DFT results

Calculations on the reaction Hf(N(CH3)2)4(NH)* + H* → Hf(N(CH3)2)3(NH)* + HN(CH3)2* on Hf/N-terminated HfN(100) with rev-vdW-DF2 (remark: a much lower path may exist) yield a transition-state Hf–N bond length for the bond being broken of 3.35 Å, a d(N–H) at the transition state for the incipient bond of 1.42 Å, a transition-state imaginary-mode wavenumber with immobile slab atoms, sign dropped of 892 cm⁻¹, a transition-state net Bader charge of the adsorbate of -1.10 e and a ZPE correction to the forward barrier of 0.01 eV.